First-principles data

[r2SCAN] monoclinic IrAsP [P2₁/c, No. 14]: elastic stiffness C11 = 351 GPa, elastic stiffness C12 = 85.2 GPa, elastic stiffness C13 = 95.8 GPa, elastic stiffness C22 = 443 GPa, elastic stiffness C23 = 80.6 GPa, elastic stiffness C33 = 377 GPa
[r2SCAN] monoclinic TlCs₅F₆ [C2/m, No. 12]: Tl–F nearest-neighbor distance = 2.85 Å, Cs–F nearest-neighbor distance = 2.95 Å
[r²SCAN+U] CaCrF5 [C2/c]: mean Ca Bader volume = 11.6 Å³, mean Cr Bader volume = 7.5 Å³, mean F Bader volume = 15.8 Å³
[r2SCAN] triclinic TaGd₃O₇ [P1̄, No. 2]: elastic stiffness C24 = 3.1 GPa, elastic stiffness C25 = -3.5 GPa, elastic stiffness C26 = 18.8 GPa, elastic stiffness C34 = 23.9 GPa, elastic stiffness C35 = -10.6 GPa, elastic stiffness C36 = 8.7 GPa
[r2SCAN] tetragonal Zn₃ZrMg₂ [P4/mmm, No. 123]: wavelength at the reflectance minimum = 420 nm, reflectivity at the bottom of the spectral dip = 58 %
[r2SCAN] orthorhombic SnCu [Pnma, No. 62]: EFG tensor eigenvalue V_zz for Cu = 2.54 ×10²¹ V/m², electric field gradient asymmetry η at the copper nucleus = 0.62, magnitude of C_Q(Cu) = 13.5 MHz, highest pure quadrupole resonance frequency of copper = 7.18 MHz, EFG tensor eigenvalue V_zz for Sn = -8.82 ×10²¹ V/m², electric field gradient asymmetry η at the tin nucleus = 0.12
[r2SCAN] monoclinic Au₂CuF₆ [C2/c, No. 15]: average volume per atom = 14.7 Å3/atom
[r2SCAN] orthorhombic AuSc₂Si [Amm2, No. 38]: Au–Si nearest-neighbor distance = 2.62 Å, Sc–Si nearest-neighbor distance = 2.81 Å, Sc–Au nearest-neighbor distance = 2.82 Å